Crystal & Case & Theory & Remark & Result \\
\hline
gaseous Ga2(OSiMe3)2H4 & from the crystal with space group C2/c, 2 formula units per primitive cell, hypothetical packing copied from the Al analogue & rev-vdW-DF2 & - & μ 0.08 D; d_avg(Ga–O) 1.967 Å \\
gaseous RuH2Cl & name: chlorodihydridoruthenium & ωB97M-V without VV10//ωB97X-D3(BJ) & a species has a lower, rearranged form & dipole moment μ 3.66 D \\
an isolated pair of neutral Ar and Cs atoms & lowest electronic state found, positive if the Cs end is positive & scalar-relativistic r²SCAN & - & dipole moment at R = 1.2 Å 0.61 D; dipole moment at R = 1.3 Å 0.55 D; dipole moment at R = 1.4 Å -0.56 D; dipole moment at R = 1.5 Å -1.99 D; dipole moment at R = 1.6 Å -1.61 D; dipole moment at R = 1.8 Å -0.49 D \\
gaseous VO(NH2)3 & - & PBE0-D3(BJ) & - & μ 2.68 D; highest occupied molecular orbital eigenvalue, ε_HOMO -6.86 eV; calculated ε_LUMO − ε_HOMO 5.43 eV; zero-point energy (ZPE) 209.0 kJ mol⁻¹; absolute entropy at 298 K (standard state) 352 J/(mol K); harmonic frequency of the strongest IR band 756 cm⁻¹ \\
two-atom system of uncharged H and Cu in free space & lowest electronic state found, positive when Cu carries the partial positive charge & scalar-relativistic r²SCAN & - & dipole moment at R = 0.25 Å 0.72 D; dipole moment at R = 0.3 Å 0.80 D; dipole moment at R = 0.35 Å 0.87 D; dipole moment at R = 0.4 Å 0.94 D; dipole moment at R = 0.45 Å 1.02 D; dipole moment at R = 0.5 Å 1.09 D \\
gaseous PtMe2(cod) & cod: 1,5-cyclooctadiene & PBE0-D3(BJ) & - & μ 3.68 D; highest occupied molecular orbital eigenvalue, ε_HOMO -6.27 eV; calculated ε_LUMO − ε_HOMO 5.40 eV; zero-point energy (ZPE) 672.9 kJ mol⁻¹; absolute entropy at 298 K (standard state) 458 J/(mol K); harmonic frequency of the strongest IR band 3016 cm⁻¹ \\
gaseous Cu(O2CtBu) & from the crystal with space group P-1, 10 formula units per primitive cell & rev-vdW-DF2 & - & μ 1.35 D \\
two-atom system of uncharged F and Nb in free space & lowest electronic state found, positive when Nb carries the partial positive charge & scalar-relativistic r²SCAN & - & dipole moment at R = 1.1 Å -3.27 D; dipole moment at R = 1.2 Å -2.60 D; dipole moment at R = 1.3 Å -2.09 D; dipole moment at R = 1.4 Å -1.52 D; dipole moment at R = 1.5 Å -0.51 D; dipole moment at R = 1.6 Å 0.40 D \\
gaseous RuHCl(CO)4 & - & ωB97X-D3(BJ) & - & μ 4.14 D \\
gaseous Ta(NEt)Cl3 & - & PBE0-D3(BJ) & - & μ 2.01 D; highest occupied molecular orbital eigenvalue, ε_HOMO -7.92 eV; calculated ε_LUMO − ε_HOMO 5.84 eV; zero-point energy (ZPE) 196.4 kJ mol⁻¹; absolute entropy at 298 K (standard state) 445 J/(mol K); harmonic frequency of the strongest IR band 403 cm⁻¹ \\
gaseous NiH(CH2CHCH2) & - & ωB97X-D3(BJ) & - & μ 2.23 D \\
gaseous PMe2(NEt2) & - & PBE0-D3(BJ) & - & μ 1.39 D; highest occupied molecular orbital eigenvalue, ε_HOMO -6.15 eV; calculated ε_LUMO − ε_HOMO 5.94 eV; zero-point energy (ZPE) 564.3 kJ mol⁻¹; absolute entropy at 298 K (standard state) 438 J/(mol K); harmonic frequency of the strongest IR band 3122 cm⁻¹ \\
gaseous Pt(NH2)2Cl2(CO) & - & ωB97X-D3(BJ) & - & μ 1.24 D \\
two-atom system of uncharged Zr and Cs in free space & lowest electronic state found, positive when Cs carries the partial positive charge & scalar-relativistic r²SCAN & - & dipole moment at R = 0.35 Å -2.55 D; dipole moment at R = 0.4 Å -3.51 D; dipole moment at R = 0.45 Å -3.84 D; dipole moment at R = 0.5 Å -2.60 D; dipole moment at R = 0.6 Å -2.49 D; dipole moment at R = 0.7 Å 1.38 D \\
two-atom system of uncharged Ag and Ba in free space & lowest electronic state found, positive when Ba carries the partial positive charge & scalar-relativistic r²SCAN & - & dipole moment at R = 0.8 Å -1.78 D; dipole moment at R = 0.9 Å 2.35 D; dipole moment at R = 1 Å 2.73 D; dipole moment at R = 1.1 Å 4.66 D; dipole moment at R = 1.2 Å 5.87 D; dipole moment at R = 1.3 Å 6.64 D \\
gaseous Ir(MeCp)(C4H6) & C4H6: butadiene & PBE0-D3(BJ) & - & μ 1.49 D; highest occupied molecular orbital eigenvalue, ε_HOMO -5.66 eV; calculated ε_LUMO − ε_HOMO 5.49 eV; zero-point energy (ZPE) 528.4 kJ mol⁻¹; absolute entropy at 298 K (standard state) 424 J/(mol K); harmonic frequency of the strongest IR band 3116 cm⁻¹ \\
gaseous ClF5 & name: chlorine pentafluoride & ωB97M-V without VV10//ωB97X-D3(BJ) & - & dipole moment μ 0.59 D \\
two-atom system of uncharged He and Ne in free space & lowest electronic state found, positive when Ne carries the partial positive charge & scalar-relativistic r²SCAN & - & dipole moment at R = 2 Å 0.01 D; dipole moment at R = 2.2 Å 0.00 D; dipole moment at R = 2.4 Å 0.00 D \\
gaseous Zr2(C8H14NO2)2(OiPr)6 (C8H14NO2 has SMILES COCCN=C(C)C=C(C)[O-]) & from the crystal with space group P-1, 1 formula unit per primitive cell & rev-vdW-DF2 & - & μ 0.00 D; d_avg(Zr–O) 2.091 Å; d_avg(Zr–N) 2.355 Å; mean bridged Zr-Zr distance 3.575 Å \\
gaseous Hf(N(SiH3)2)(CH3O)2Cp & - & ωB97X-D3(BJ) & - & μ 2.88 D \\
gaseous SbPhCl2 & - & PBE0-D3(BJ) & - & μ 3.42 D; highest occupied molecular orbital eigenvalue, ε_HOMO -7.67 eV; calculated ε_LUMO − ε_HOMO 5.75 eV; zero-point energy (ZPE) 243.9 kJ mol⁻¹; absolute entropy at 298 K (standard state) 420 J/(mol K); harmonic frequency of the strongest IR band 350 cm⁻¹ \\
two-atom system of uncharged Y and Rh in free space & lowest electronic state found, positive when Rh carries the partial positive charge & scalar-relativistic r²SCAN & - & dipole moment at R = 1.3 Å -3.43 D; dipole moment at R = 1.4 Å -2.82 D; dipole moment at R = 1.5 Å -2.45 D; dipole moment at R = 1.6 Å -2.34 D; dipole moment at R = 1.8 Å -2.39 D; dipole moment at R = 2 Å -2.42 D \\
gaseous Ti(C15H27Si)2 (C15H27Si has SMILES Cc1c(C)c([Si](C)(C)C(C)(C)C)[c-](C)c1C) & from the crystal with space group P21/c, 2 formula units per primitive cell, an ordered model of a disordered crystal & rev-vdW-DF2 & - & μ 0.68 D; d_avg(Ti–C) 2.330 Å \\
an isolated pair of neutral Cu and Xe atoms & lowest electronic state found, positive if the Xe end is positive & scalar-relativistic r²SCAN & - & dipole moment at R = 1.3 Å 2.65 D; dipole moment at R = 1.4 Å 2.75 D; dipole moment at R = 1.5 Å 2.85 D; dipole moment at R = 1.6 Å 2.95 D; dipole moment at R = 1.8 Å 3.12 D; dipole moment at R = 2 Å 3.18 D \\
gaseous Ga2(C8H14BO)2(tBu)4 (C8H14BO has SMILES [O-]B1C2CCCC1CCC2) & from the crystal with space group P1, 1 formula unit per primitive cell & rev-vdW-DF2 & - & μ 0.07 D; d_avg(Ga–O) 2.033 Å; d_avg(Ga–C) 2.033 Å \\
gaseous Hf(OB(OSiH3)2)(MeCp)2(CH3) & - & ωB97X-D3(BJ) & - & μ 2.27 D \\
gaseous Al(NCO)3 & name: tris(isocyanato)aluminium & ωB97M-V without VV10//ωB97X-D3(BJ) & - & dipole moment μ 0.02 D \\
an isolated pair of neutral Cu and Cs atoms & lowest electronic state found, positive if the Cs end is positive & scalar-relativistic r²SCAN & - & dipole moment at R = 1.4 Å 6.08 D; dipole moment at R = 1.5 Å 6.28 D; dipole moment at R = 1.6 Å 6.41 D; dipole moment at R = 1.8 Å 6.55 D; dipole moment at R = 2 Å 6.66 D; dipole moment at R = 2.2 Å 6.85 D \\
gaseous InMePh & name: methyl(phenyl)indium & ωB97M-V without VV10//ωB97X-D3(BJ) & - & dipole moment μ 0.10 D \\
two-atom system of uncharged O and Hg in free space & lowest electronic state found, positive when Hg carries the partial positive charge & scalar-relativistic r²SCAN & - & dipole moment at R = 1.8 Å 4.43 D; dipole moment at R = 2 Å 1.69 D \\
gaseous Mo(OSi(OSiH3)3)Cl4 & - & ωB97X-D3(BJ) & - & μ 3.29 D \\
two-atom system of uncharged Ga and Y in free space & lowest electronic state found, positive when Y carries the partial positive charge & scalar-relativistic r²SCAN & - & dipole moment at R = 0.3 Å 2.59 D; dipole moment at R = 0.35 Å 2.44 D; dipole moment at R = 0.4 Å 0.50 D; dipole moment at R = 0.45 Å 3.39 D; dipole moment at R = 0.5 Å 2.81 D; dipole moment at R = 0.6 Å 4.01 D \\